Calculated properties

Ni5/Ru(0001), energetically preferred 3D or upright adsorption geometry | r2SCAN+rVV10 (remark: the program warned about an electronic state) | minimum intra-cluster Ni-Ni bond length: 2.31 Å | closest contact with a surface Ru atom: 2.39 Å | cluster charge by Bader (QTAIM) partitioning: 0.24 e | cluster-projected net spin moment, Hirshfeld scheme: 4.6 μ_B | metal–support adhesion energy of the whole cluster, with the free cluster held in its adsorbed shape (positive if bound): 10.31 eV
gaseous Ag(C2H4)⁻, in loosely held pieces, anion of: (ethylene)silver | ωB97M-V//ωB97X-D3(BJ) | ground-state spin multiplicity (2S + 1): 1
gas-phase dissociation InBr3(NHMe2) → InBr2(NHMe2) + Br | B2GP-PLYP-D3(BJ)//ωB97X-D3(BJ) (remark: not checked against measurements) | dissociation energy at 0 K: 3.54 eV
the asymmetric 52.2° grain boundary (3 -4 0)/(2 -11 10) (Σ75) in fcc Al | r2SCAN + Landauer transport (remark: this method missed its lab check) | RA product: 0.428 fΩ m² | average probability that an electron coming from the (3 -4 0) grain is reflected: 36.8 % | average probability that an electron coming from the (2 -11 10) grain is reflected: 37.3 % | conductance per area from the Landauer formula: 0.8645 ×10¹⁵ S/m²
reaction Ge(NH2)4(g) + e⁻ → Ge(NH2)3⁻(g) + NH2(g) | B2GP-PLYP-D3(BJ)//ωB97X-D3(BJ) (remark: not checked against measurements) | thermochemical reaction threshold ΔE(0 K): 2.30 eV
reaction Ti(CH3)2Cp2* → Ti(cyclo[CCHCHCHCH])(CH3)2(Cp)* + H* on Al-terminated Al3Ti(110) precovered with 2.7 CH3CH(CH2)CH3 per nm², cell cross-section 1.87 nm^2 | harmonic transition-state theory on rev-vdW-DF2 (remark: this method missed its lab check on clean surfaces' barriers; the barrier may be too high, as the path starts above the reactants' lowest state; may be too fast, as any rise to the separated fragments isn't counted) | decadic logarithm of the reactive sticking coefficient at 300 °C in the absence of blocking by the layer: -12.2
a-Ga-Zn-O (cation ratio Ga:Zn = 1:1), O atom (bonded to 2 Ga and 1 Zn at 1.84 to 1.98 Å), pristine, quenched model 2 | LAK on r2SCAN geometries (remark: such values missed their lab check; a learned potential made the glass) | ¹⁷O quadrupole coupling constant (C_Q): 4.25 MHz
Co cluster of 2 atoms on the Si(111) surface, each top Si site bearing a single CH3, lowest-lying isomer found, unreacted with the support | rev-vdW-DF2 (remark: the same calculation in r2SCAN+rVV10 missed its lab check; may include a change of the surface itself; an atom lies within the surface; a much lower form may have been missed; the flat form isn't level) | formation energy per atom with respect to bulk metal: 1.33 eV | binding energy per atom relative to free atoms (positive = bound): 3.84 eV
neutral V atom interacting with a neutral Ta atom in vacuum, lowest state identified, spin-unrestricted SCF | scalar-relativistic CCSD(T) (remark: less sure, as one determinant describes the pair poorly; unlike r2SCAN's) | number of excess majority-spin electrons at a distance of 1.8 Å: 2
gaseous GaF2(NH2), name: amidodifluorogallium | B2GP-PLYP-D3(BJ)//ωB97X-D3(BJ) (remark: not checked against measurements) | IP_ad: 10.27 eV | adiabatic electron affinity: 0.92 eV | E(neutral) − E(anion) at the anion's equilibrium geometry: 2.05 eV
neutral P atom interacting with a neutral Fe atom in vacuum, state: lowest found, energy reference: free atoms | scalar-relativistic CCSD(T) (remark: not checked against measurements; less sure, as one determinant describes the pair poorly) | pair interaction energy at an interatomic distance of 2 Å: -1.318 eV
amorphous Ga-Zn oxide (Ga:Zn = 1:5), O atom (bonded to 2 Ga and 1 Zn; 3.72 Å from the defect) at an O vacancy (charge +2; the missing O was bonded to 4 Zn; nearest metals Zn at 2.3 Å, Zn at 2.7 Å, Zn at 2.8 Å, Zn at 3.4 Å and Zn at 3.7 Å) | r2SCAN (remark: such values missed their lab check; a learned potential made the glass) | ¹⁷O quadrupole coupling constant (C_Q): 5.21 MHz | asymmetry parameter of the nuclear quadrupole interaction: 0.81